First-principles data

With r2SCAN, we obtain for Y3AgSiSe7 (P63, No. 173) a Vzz(Ag) of 16.4 ×10²¹ V/m², a (Vxx − Vyy)/Vzz at the Ag site of 0.00, a Vzz(Y) of -4.65 ×10²¹ V/m², a (Vxx − Vyy)/Vzz at the Y site of 0.39, a Vzz(Si) of -0.88 ×10²¹ V/m² and a (Vxx − Vyy)/Vzz at the Si site of 0.00. With r2SCAN+rVV10, we obtain for the cesium scandium zirconium sulfide Cs3Sc3ZrS8 (R-3m, No. 166) a mean Bader effective charge QB of Cs of 0.80 e, a mean Bader effective charge QB of Sc of 1.89 e, a mean Bader effective charge QB of Zr of 2.23 e and a mean Bader effective charge QB of S of -1.29 e. Calculations on SrLaCuSe2S (Cmcm) with r2SCAN+rVV10 shifted to the HSE06 gap yield a static refractive index n(0) of 2.54, a high-frequency dielectric constant of 6.43, a refractive index at 589 nm of 2.74, a Δn (long-wavelength limit) of 0.061, a double refraction for 589 nm light of 0.049 and a direct optical absorption onset E_onset at 1 μm⁻¹ of 2.58 eV. Calculations on La5Pt4Au intermetallic (Immm, No. 71) with r2SCAN yield an intensity reflection coefficient at 450 nm of 21 %, an intensity reflection coefficient at 550 nm of 87 %, an intensity reflection coefficient at 633 nm of 78 % and an intensity reflection coefficient at 650 nm of 75 %.